Simulation summary

Compound & Symmetry & Functional & Remark & Result \\
\hline
NaCa3Sb2H & Immm & r²SCAN+rVV10 & - & electrons per atom (filled shells, Sb 5s) 1.8; band centre from the valence band top (filled shells, Sb 5s) -8.24 eV; electrons per atom (filled shells, Sb 5p) 5.0; band centre from the valence band top (filled shells, Sb 5p) -1.32 eV; electrons per atom (filled shells, H 1s) 1.6; band centre from the valence band top (filled shells, H 1s) -3.96 eV \\
Li₂Mo₃S₄ & P1 & r2SCAN meta-GGA & - & mean Bader basin volume (Li) 3.7 Å³; mean Bader basin volume (Mo) 13.4 Å³; mean Bader basin volume (S) 25.2 Å³ \\
MnAg₃Au₄ & I4/mmm & r2SCAN meta-GGA & - & reflectance (450 nm) 50 %; reflectance (550 nm) 67 %; reflectance (633 nm) 78 %; reflectance (650 nm) 79 % \\
FrRbAg₂F₅ & P4/mmm & r2SCAN meta-GGA & - & energy of formation -2.04 eV/atom \\
CsCdInBr₆ & P312 & HSE06 hybrid DFT & - & calculated band gap 3.97 eV \\
ScHfNi₂Sb₂ & I-42d & HSE06 hybrid DFT & - & calculated band gap with spin-orbit coupling 0.00 eV \\
Cu₂SbF₈ & C2/m & r²SCAN+U & - & electrons per atom (filled shells, F 2p) 5.6; band centre from the Fermi level (filled shells, F 2p) -6.15 eV \\
CaPd2Al4 & P42/mnm & r2SCAN meta-GGA & - & electrons per atom (filled shells, Pd 4d) 9.4; band centre from the Fermi level (filled shells, Pd 4d) -4.17 eV; electrons per atom (filled shells, Al 3p) 2.3; band centre from the Fermi level (filled shells, Al 3p) -3.79 eV \\
alpha-Si₃N₄ & - & r2SCAN meta-GGA & - & hole mass (in the ab plane) 33 m_e; hole mass (along c) 0.51 m_e \\
Ta₂Nb₃W & Cmmm & r2SCAN meta-GGA & - & energy of formation -0.01 eV/atom \\
Rb3Pr2PmS6 & C2/m & r²SCAN+rVV10 & 4f levels left out & energy above hull 1 meV/atom; density 4.14 g/cm³ \\
KLi3Np2S6 & C2/m & r2SCAN meta-GGA & - & sizes of spin moments (with spin-orbit coupling, Np) 2.69 μB \\